{"formula": "NdIrGe2", "sg": "Immm", "xc": "DFT-r2SCAN", "DOS(E_F) [per eV per atom]": 0.34}
{"formula": "Ni2TaSn", "sg": "P63/mmc", "xc": "DFT-r2SCAN", "DOS(E_F) [per eV per atom]": 0.60}
{"formula": "Cr2Zn9Ga3", "sg": "P-3m1", "xc": "DFT-r2SCAN", "DOS(E_F) [per eV per atom]": 0.44}
{"formula": "CaAg2Ga", "sg": "R-3m", "xc": "DFT-r2SCAN", "DOS(E_F) [per eV per atom]": 0.37}
{"formula": "Bi3Te4", "sg": "Cmmm", "xc": "r²SCAN+rVV10", "DOS(E_F) [per eV per atom]": 0.41}
{"formula": "Mg7Rh3", "sg": "C2/m", "xc": "DFT-r2SCAN", "DOS(E_F) [per eV per atom]": 0.46}
{"formula": "Ca2Pt3Ge", "sg": "R-3m", "xc": "DFT-r2SCAN", "DOS(E_F) [per eV per atom]": 0.45}
{"formula": "Yb4(AsO2)2(AsO3)(AsO4)", "sg": "P1", "xc": "DFT-r2SCAN", "DOS(E_F) [per eV per atom]": 0.65}
{"formula": "Ba2Ag3ZnSn4", "sg": "P-4m2", "xc": "DFT-r2SCAN", "DOS(E_F) [per eV per atom]": 0.40}
{"formula": "Y2PdGa10", "sg": "I4/mmm", "xc": "DFT-r2SCAN", "DOS(E_F) [per eV per atom]": 0.22}
{"formula": "HfCuZnSn", "sg": "Pmmm", "xc": "DFT-r2SCAN", "DOS(E_F) [per eV per atom]": 0.30}
{"formula": "Ca2AgIn8", "sg": "P4/mmm", "xc": "DFT-r2SCAN", "DOS(E_F) [per eV per atom]": 0.47}
{"formula": "Sr5Ge4", "sg": "C2/m", "xc": "DFT-r2SCAN", "DOS(E_F) [per eV per atom]": 0.27}
{"formula": "CoGe13Si17P", "sg": "Pm", "xc": "DFT-r2SCAN", "DOS(E_F) [per eV per atom]": 0.024}
{"formula": "Fe4Co5", "sg": "I4/mmm", "xc": "DFT-r2SCAN", "DOS(E_F) [per eV per atom]": 0.60}
{"formula": "SrPd4Al8", "sg": "I4/mmm", "xc": "DFT-r2SCAN", "DOS(E_F) [per eV per atom]": 0.25}